Computed values

DFT-r2SCAN gives Al/V co-substituted Pca2₁ HfO2 (Al on 3.12% of cation sites, V on 3.12% of cation sites) (stress-free, one quasi-random Hf30AlVO64 cell, uniform polarization reversal with oxygen crossing the cation planes, through Pbcm) (remark: not checked against measurements) an activation barrier for ferroelectric switching of 171.5 meV per formula unit, a ΔE between final and initial polarization states, E_final − E_initial, with dopants kept on their original sites of -3.5 meV per formula unit and a Psp (half the switching charge along c) of 77.0 μC cm⁻².
DFT-r2SCAN predicts that lutetium-doped ZrO2 in the polar Pca2_1 phase, Lu on 6.25% of cation sites with compensating V_O on 1.56% of O sites ((111) film at +2% biaxial strain, one quasi-random Zr30Lu2O63 cell, uniform polarization reversal with oxygen crossing the cation planes, through Pbcm) (remark: not checked against measurements) has an activation barrier for ferroelectric switching of 161.5 meV per formula unit, a ΔE between final and initial polarization states, E_final − E_initial, with dopants kept on their original sites of -3.2 meV per formula unit and a Psp (half the switching charge along c) of 71.8 μC cm⁻².
DFT (LDA) gives Ca/Ta co-substituted Pca2₁ Hf0.5Zr0.5O2 (Ca on 3.12% of cation sites, Ta on 6.25% of cation sites) (stress-free, one quasi-random Zr15Hf14Ta2CaO64 cell, uniform polarization reversal with oxygen crossing the cation planes, through Pbcm) (remark: not checked against measurements) an activation barrier for ferroelectric switching of 144.2 meV per formula unit, a ΔE between final and initial polarization states, E_final − E_initial, with dopants kept on their original sites of -0.4 meV per formula unit and a Psp (half the switching charge along c) of 66.5 μC cm⁻².
r²SCAN+rVV10 gives polar orthorhombic (Pca21) HfO2 with La on 6.25% of the cation sites and compensating vacancies on 1.56% of the O sites ((111) film at -1% biaxial strain, one quasi-random Hf30La2O63 cell, uniform polarization reversal with the polar and spacer layers swapping roles) (remark: not checked against measurements) an activation barrier for ferroelectric switching of 70.9 meV per formula unit, a ΔE between final and initial polarization states, E_final − E_initial, with dopants kept on their original sites of 32.1 meV per formula unit, a Psp (half the switching charge along c) of 50.5 μC cm⁻² and a spontaneous polarisation normal to the film surface, Ps,⊥ of 29.7 μC cm⁻².
r²SCAN+rVV10 predicts that wurtzite GaN with Ca on 8.33% of the cation sites and Zr on 8.33% of the cation sites ((0001) film at 0% biaxial strain, one quasi-random Ga40Ca4Zr4N48 cell, lowest unconstrained path found for polarization reversal in 48 formula units) (remark: not checked against measurements) has an activation barrier for ferroelectric switching of 93.8 meV per formula unit.
HSE06 on r²SCAN+rVV10 geometries gives calcium- and tin-codoped wurtzite AlN, with 25% and 25% of cation sites occupied, respectively (stress-free, one quasi-random Al24Ca12Sn12N48 cell, uniform polarization reversal through the layered hexagonal structure) (remark: not checked against measurements) an activation barrier for ferroelectric switching of 216.0 meV per formula unit.
DFT-PBEsol gives beryllium- and germanium-codoped wurtzite GaN, with 16.7% and 16.7% of cation sites occupied, respectively (stress-free, one quasi-random Ga32Be8Ge8N48 cell, lowest unconstrained path found for polarization reversal in 48 formula units) (remark: not checked against measurements) an activation barrier for ferroelectric switching of 97.8 meV per formula unit.
DFT-PBEsol predicts that polar orthorhombic (Pca21) Hf0.5Zr0.5O2 with Ga on 12.5% of the cation sites and compensating vacancies on 3.12% of the O sites ((111) film at 0% biaxial strain, one quasi-random Hf14Zr14Ga4O62 cell, lowest unconstrained path found for polarization reversal in 32 formula units) (remark: not checked against measurements) has an activation barrier for ferroelectric switching of 69.5 meV per formula unit.
DFT (LDA) gives polar orthorhombic (Pca21) ZrO2 with Eu on 6.25% of the cation sites and compensating vacancies on 1.56% of the O sites (stress-free, one quasi-random Zr30Eu2O63 cell, uniform polarization reversal through the tetragonal structure) (remark: not checked against measurements) an activation barrier for ferroelectric switching of 27.5 meV per formula unit, a ΔE between final and initial polarization states, E_final − E_initial, with dopants kept on their original sites of 17.0 meV per formula unit and a Psp (half the switching charge along c) of 49.2 μC cm⁻².
DFT-r2SCAN predicts that Si/Sn co-substituted Pca2₁ HfO2 (Si on 6.25% of cation sites, Sn on 6.25% of cation sites) (stress-free, one quasi-random Hf28Si2Sn2O64 cell, uniform polarization reversal through the tetragonal structure) (remark: not checked against measurements; the polar phase is strongly distorted; the tetragonal structure is distorted) has an activation barrier for ferroelectric switching of 19.4 meV per formula unit, a ΔE between final and initial polarization states, E_final − E_initial, with dopants kept on their original sites of 17.2 meV per formula unit and a Psp (half the switching charge along c) of 27.1 μC cm⁻².
DFT-r2SCAN gives polar orthorhombic (Pca21) HfO2 with uncompensated vacancies on 3.12% of the O sites ((111) film at 0% biaxial strain, Hf32O62 cell, lowest unconstrained path found for polarization reversal in 32 formula units) (remark: not checked against measurements; a path that begins at a vacancy wasn't tried) an activation barrier for ferroelectric switching of 53.8 meV per formula unit.
DFT-PBEsol gives Ce-alloyed polar Pca2₁ ZrO2 with Ce on 6.25% of cation sites ((001) film at +3% biaxial strain, one quasi-random Zr30Ce2O64 cell, lowest unconstrained path found for polarization reversal in 32 formula units) (remark: not checked against measurements; the path passes a structure below both polar states; its saddle is one of uniform reversal) an activation barrier for ferroelectric switching of 5.0 meV per formula unit.
DFT-PBEsol gives wurtzite AlN with 8.33% Y on the cation sublattice ((0001) film at 0% biaxial strain, one quasi-random Al44Y4N48 cell, uniform polarization reversal through the layered hexagonal structure) (remark: not checked against measurements) an activation barrier for ferroelectric switching of 366.5 meV per formula unit and a ΔE between final and initial polarization states, E_final − E_initial, with dopants kept on their original sites of 0.4 meV per formula unit.
DFT-r2SCAN gives wurtzite AlN with C and O substituting for 4.17% and 4.17% of the anions, respectively (stress-free, Al48C2N44O2 cell, uniform polarization reversal through the layered hexagonal structure) (remark: not checked against measurements) an activation barrier for ferroelectric switching of 215.2 meV per formula unit, a ΔE between final and initial polarization states, E_final − E_initial, with dopants kept on their original sites of 0.0 meV per formula unit and a Psp (half the switching charge along c) of 133.6 μC cm⁻².
DFT-r2SCAN gives scandium-doped HfO2 in the polar Pca2_1 phase, Sc on 12.5% of cation sites with compensating V_O on 3.12% of O sites ((111) film at 0% biaxial strain, one quasi-random Hf28Sc4O62 cell, uniform polarization reversal with the polar and spacer layers swapping roles) (remark: not checked against measurements; the band's highest image may be no saddle) an activation barrier for ferroelectric switching of 61.3 meV per formula unit.
DFT-r2SCAN predicts that polar orthorhombic (Pca21) ZrO2 with Ce on 12.5% of the cation sites ((111) film at 0% biaxial strain, one quasi-random Zr28Ce4O64 cell, uniform polarization reversal through the tetragonal structure) (remark: not checked against measurements) has an activation barrier for ferroelectric switching of 25.1 meV per formula unit, a ΔE between final and initial polarization states, E_final − E_initial, with dopants kept on their original sites of 2.9 meV per formula unit and a Psp (half the switching charge along c) of 45.7 μC cm⁻².
HSE06 on r²SCAN+rVV10 geometries gives polar orthorhombic HfO2 (No. 29) with 1.56% of the anions replaced by C and 1.56% of the O sites vacant to balance charge (stress-free, Hf32CO62 cell, uniform polarization reversal with the polar and spacer layers swapping roles) (remark: not checked against measurements; may be too low, as this method's own top may lie elsewhere; another path to the same state is lower) an activation barrier for ferroelectric switching of 53.0 meV per formula unit.
DFT-PBEsol predicts that magnesium- and tin-codoped wurtzite GaN, with 4.17% and 4.17% of cation sites occupied, respectively (stress-free, one quasi-random Ga44Mg2Sn2N48 cell, uniform polarization reversal through the layered hexagonal structure) (remark: not checked against measurements) has an activation barrier for ferroelectric switching of 430.4 meV per formula unit, a ΔE between final and initial polarization states, E_final − E_initial, with dopants kept on their original sites of 0.8 meV per formula unit and a Psp (half the switching charge along c) of 131.7 μC cm⁻².
HSE06 on r²SCAN+rVV10 geometries gives Sr/Nb co-substituted Pca2₁ HfO2 (Sr on 6.25% of cation sites, Nb on 12.5% of cation sites) (stress-free, one quasi-random Hf26Nb4Sr2O64 cell, lowest unconstrained path found for polarization reversal in 32 formula units) (remark: not checked against measurements) an activation barrier for ferroelectric switching of 22.4 meV per formula unit.
DFT-PBEsol predicts that Ca/W co-substituted Pca2₁ HfO2 (Ca on 6.25% of cation sites, W on 6.25% of cation sites) (stress-free, one quasi-random Hf28Ca2W2O64 cell, uniform polarization reversal with the polar and spacer layers swapping roles) (remark: not checked against measurements; another path to the same state is lower) has an activation barrier for ferroelectric switching of 62.6 meV per formula unit.
HSE06 on r²SCAN+rVV10 geometries gives beryllium- and silicon-codoped wurtzite AlN, with 25% and 25% of cation sites occupied, respectively (stress-free, one quasi-random Al24Be12Si12N48 cell, lowest unconstrained path found for polarization reversal in 48 formula units) (remark: not checked against measurements) an activation barrier for ferroelectric switching of 85.0 meV per formula unit.
DFT (LDA) gives magnesium- and hafnium-codoped wurtzite AlN, with 16.7% and 16.7% of cation sites occupied, respectively ((0001) film at -3% biaxial strain, one quasi-random Al32Mg8Hf8N48 cell, uniform polarization reversal through the layered hexagonal structure) (remark: not checked against measurements) an activation barrier for ferroelectric switching of 454.1 meV per formula unit, a ΔE between final and initial polarization states, E_final − E_initial, with dopants kept on their original sites of -5.8 meV per formula unit and a Psp (half the switching charge along c) of 135.4 μC cm⁻².
DFT (LDA) gives zinc- and hafnium-codoped wurtzite AlN, with 16.7% and 16.7% of cation sites occupied, respectively ((0001) film at +1% biaxial strain, one quasi-random Al32Zn8Hf8N48 cell, lowest unconstrained path found for polarization reversal in 48 formula units) (remark: not checked against measurements) an activation barrier for ferroelectric switching of 67.3 meV per formula unit.
HSE06 on r²SCAN+rVV10 geometries predicts that beryllium-doped ZrO2 in the polar Pca2_1 phase, Be on 3.12% of cation sites with compensating V_O on 1.56% of O sites ((111) film at 0% biaxial strain, one quasi-random Zr31BeO63 cell, lowest unconstrained path found for polarization reversal in 32 formula units) (remark: not checked against measurements) has an activation barrier for ferroelectric switching of 18.4 meV per formula unit.